Simulation summary

crystal; symmetry; case; functional; remark; result
C14 TiZn2; P63/mmc; (10-10) surface, film 8.6 angstroms in thickness; PBEsol; -; "density of states within about 0.2 eV of the Fermi energy 0.614 states/eV per atom; DOS spin polarization near EF 3.21 %; maximum site-projected spin moment 1.030 Bohr magnetons"
Sc3Ga3Al2N8; P-4; neutral Ga-on-Sc antisite (site 2 of 2), 32-atom cell, from the pure elements; PBEsol; -; defect formation energy 2.11 eV
TaMnPt2; P4/mmm; -; PBEsol; -; "density of states within about 0.4 eV of the Fermi energy 0.464 states/eV per atom; DOS spin polarization near EF -41.93 %; maximum site-projected spin moment 2.389 Bohr magnetons"
CuCoAs; P4/nmm; Sn substituting for As, 1 in 8; r2SCAN; -; "lattice parameter a 3.722 angstrom; unit-cell edge length c 5.729 angstrom; avg. dopant–NN distance (9 neighbors) 2.592 angstrom; ΔV/V (per-atom volumes) 0.958 %"
tetragonal MoFeRhNi; I-4m2; (1 0 0) surface, film 9.1 angstroms in thickness; PBEsol; -; surface formation energy 2.99 J m⁻²
trigonal ZrTi4Se10; P-3m1; Vac_Se⁰ center (site 2 of 5), supercell size: 45 atoms, reference: pure elements; r2SCAN; doubtful: it includes the strain energy of another functional's geometry; defect formation energy 2.15 eV
tetragonal Pt2Cu; I4/mmm; (0 0 1) surface, film 11.2 angstroms in thickness; r2SCAN; -; "avg. NN distance rNN 2.626 angstrom; z_max − z_min of the slab's atomic positions 9.153 angstrom; minimum nearest-neighbour distance 2.614 angstrom"
monoclinic TiHfTaSe6; Cm; freestanding sheet, 1-layer; r2SCAN+D3(BJ)+SOC; -; WF 5.08 eV
orthorhombic Ba3Pb5; Cmcm; (1 1 0) surface, film 14.0 angstroms in thickness; SG4; doubtful: it includes the strain energy of another functional's geometry; surface formation energy 0.46 J m⁻²
tetragonal MgAg2SnS4; P-42m; Zn_Ag center, 1 of 8 replaced; HSE06; -; energy of substitution -0.23 eV
monoclinic CdAl4Sb2As2Se; Pm; -; PBEsol+D3; -; theoretical E_gap 0.64 eV
tetragonal Ti4CoGe3; I4/mcm; (1 0 1) surface, film 6.6 angstroms in thickness; r2SCAN+rVV10; -; density of states within about 0.2 eV of the Fermi energy 0.986 states/eV per atom
In2GaAl3As6; P31m; neutral H interstitial, 36-atom cell, from the pure elements; HSE06; doubtful: it includes the strain energy of another functional's geometry; defect formation energy 2.26 eV
Zr5P2S4; R-3m; neutral Zr vacancy (site 2 of 3), 33-atom cell; r2SCAN+D3(BJ); -; "average outward movement of the atoms coordinating the defect site -0.058 angstrom; largest host-atom relaxation distance 0.132 angstrom"
NiGaO3; -; slab model of the (001) surface, t_film ≈ 9 Å, surface ∥ parent {0001}_hex; r2SCAN; -; CBM depth below vacuum 5.10 eV
HfSeH2; R-3m; -; HSE06+D3(BJ); -; "theoretical widest DOS gap near the Fermi level EF 1.283 eV; theoretical energy gap between occupied and unoccupied states 1.283 eV"